crystal  space group  case  method  remark  result
Zn2GaNO2  Cmc2_1  -  SevenNet-0 (machine-learned potential)  -  GH 50.33 GPa; E_Hill 134.8 GPa; Poisson's ratio (Voigt–Reuss–Hill average) 0.339; polycrystalline longitudinal sound velocity 6.088 km/s; vt (polycrystal) 3.005 km/s; Debye characteristic temperature from elastic data 435.8 K
Ba2Zn3GaSn4  P-4m2  -  hybrid DFT (HSE06)  -  density of electronic states g(E) within roughly 0.4 eV on either side of the Fermi level 0.238 states/eV per atom
RaSnF6  R-3  neutral Li interstitial (Li_i), calculated in a cell of 24 atoms  r2SCAN+D3(BJ)  -  total magnetization of the cell 1 Bohr magnetons; maximum site-projected spin moment 0.242 Bohr magnetons
Ti2Al  P6_3/mmc  -  MVS  -  density of electronic states g(E) within roughly 0.4 eV on either side of the Fermi level 0.917 states/eV per atom
Ga4BAs5  R3m  neutral Ga vacancy (site 3 of 4), 70-atom cell  DFT (r2SCAN)  -  average outward breathing displacement of the defect's nearest neighbours -0.294 Å; largest displacement of a host atom 0.317 Å
Ti13Ni2  P-1  Mo on the Ti site (MoTi) (next to 3 Ni and 11 Ti), 7.69% Mo doping  AM05  -  density of electronic states g(E) within roughly 0.4 eV on either side of the Fermi level 1.330 states/eV per atom
W2IrRh  P4/mmm  -  DFT (PBEsol)  -  mean atomic volume 14.6 Å^3/atom
FeCo3  R-3m  (11-20)-oriented surface, slab thickness = 7.4 Å  DFT (r2SCAN)  -  surface energy γ 2.60 J m-2
Cs6Li6Fe6AsS11  P1  -  PBEsol0  -  calculated HOMO-LUMO energy gap ΔEHL 1.831 eV; maximum site-projected spin moment 3.612 Bohr magnetons
BaAuSbTe3  P2_1/m  (010)-oriented surface, slab thickness = 11.1 Å  vdW-DF2  -  ionization potential (IP) 4.69 eV
MgS2C2O6F6  R-3  sheet, 1 layer  rVV10  -  me* 0.70 m_e
Cd3Zn2S2Se3  R3m  (11-20)-oriented surface, slab thickness = 6.1 Å  hybrid DFT (HSE06)  -  ionization potential (IP) 6.33 eV
MoMnIrSi  F-43m  -  DFT (r2SCAN)  doubtful  density of electronic states g(E) within roughly 0.2 eV on either side of the Fermi level 0.280 states/eV per atom; Fermi velocity averaged over the Fermi surface 3.522 10⁵ m/s; spin polarization near the Fermi level 67.33 %; maximum site-projected spin moment 3.088 Bohr magnetons
WZ AlAs  -  neutral Al self-interstitial (Al_i), As-rich limit, 48-atom supercell  DFT (PBEsol)  -  defect formation energy 3.63 eV
Ag3TiF7  R3m  neutral H interstitial (H_i), calculated in a cell of 33 atoms  hybrid DFT (HSE06)  -  calculated largest energy gap near the Fermi level 2.905 eV; calculated HOMO-LUMO energy gap ΔEHL 0.000 eV
Zr4TaS10  C2/m  freestanding sheet, 1L nanosheet  DFT (r2SCAN)  doubtful: it includes the strain energy of another functional's geometry  E_form -1.66 eV/atom
TiMoVO6  P4_2nm  (100)-oriented surface, slab thickness = 9.4 Å  MACE-MPA-0 (machine-learned potential)  -  surface energy γ 0.71 J m-2
La6IrTe2  P31m  neutral Ir antisite on the Te site (IrTe), calculated in a cell of 27 atoms  r2SCAN+D3(BJ)  -  density of electronic states g(E) within roughly 0.4 eV on either side of the Fermi level 1.051 states/eV per atom
TiPt2  Immm  -  r2SCAN+SOC  doubtful: it includes the strain energy of another functional's geometry  E_form -0.92 eV/atom
FePO4  P-1  neutral vacant Fe site (VFe), calculated in a cell of 36 atoms  HLE16  -  maximum site-projected spin moment 4.024 Bohr magnetons
Ti10B3C3Si4  P2/m  -  vdW-DF-cx  doubtful: it includes the strain energy of another functional's geometry  E_form -0.72 eV/atom
ZrRhCuSi2  I-4m2  (100)-oriented surface, slab thickness = 3.7 Å  SG4  -  electron work function 4.12 eV
ZrTa4C3  P63/mmc  Sn substituting for Ta (6-fold site), 12.5% Sn  rev-vdW-DF2  -  density of electronic states g(E) within roughly 0.4 eV on either side of the Fermi level 0.533 states/eV per atom
HfNb2VC4  I4/mmm  (100)-oriented surface, slab thickness = 6.6 Å  optPBE-vdW  doubtful: it includes the strain energy of another functional's geometry  surface energy γ 1.56 J m-2
Ba4SrGaAl5  P-6m2  neutral vacant Al site (VAl) (3-fold site), calculated in a cell of 33 atoms  DFT (r2SCAN)  -  density of electronic states g(E) within roughly 0.4 eV on either side of the Fermi level 0.623 states/eV per atom
Mo3S2SeTe3  Cm  freestanding sheet, 1L nanosheet  mTASK  doubtful  ionization potential (IP) 5.40 eV
Ge3O4  Pbam  -  DFT (r2SCAN)  -  E_form -1.39 eV/atom
Sc2Pt5Zn  Pbam  (100)-oriented surface, slab thickness = 5.6 Å  r2SCAN+SOC  doubtful: it includes the strain energy of another functional's geometry  surface energy γ 2.02 J m-2
SeO3  R-3c  -  mBJ  -  harmonic mean of the directional hole effective masses 0.991 m_e
Pd5BiSe  P4/mmm  -  DFT (r2SCAN)  -  density of electronic states g(E) within roughly 0.4 eV on either side of the Fermi level 0.607 states/eV per atom
Mg4In5Ga  P4/mmm  (110)-oriented surface, slab thickness = 9.1 Å  DFT (r2SCAN)  -  calculated bandgap 0.00 eV
CuO  P42/mmc  Ag substituting for Cu, 1 in 16  hybrid DFT (HSE06)  -  ΔE_sub 0.80 eV